As (Cmce), sheet, 5 layers
functional: PBE+D3(BJ)
WF: 4.29 eV
lab value: As (R-3m): work function = 3.75 eV (flagged relatively uncertain, photoemission)

orthorhombic tungsten molybdenum silicide (WMoSi4) (#59), (0 1 0) surface plane, thickness t = 7.9 Å
functional: GGA-PBE
WF: 4.48 eV